First-principles data

| formula | symmetry | system | method | result |
|---|---|---|---|---|
| θ-TaN | - | neutral vacancy on the N sublattice, 36-atom supercell, N-rich conditions | PET-OMat-S (machine-learned potential) | E_form 3.88 eV |
| Bi₂SSeTe | R3m | sheet, layer number N = 1 | HSE06@PBE | computed E_g 1.56 eV |